First-principles data

We ran optB88-vdW on TaWMo2Se8 [P-6m2] and found that its volume is 22.0 Å3/atom.